DFT results

Crystal  Space group  Theory  Formation energy [eV/atom]
Pb₂Rb₂S₃  C2/c  DFT-PBE  -0.81